DFT results

Within RPBE, theta-phase CuAl2, (101)[010] symmetric tilt GB, S on Al site (A = 0.92 nm² per solute) (remark: not checked against measurements; a lower structure of the clean boundary exists) is found to have a solute binding energy at the most stable site relative to a substitutional site in bulk CuAl2, negative if bound of -0.50 eV.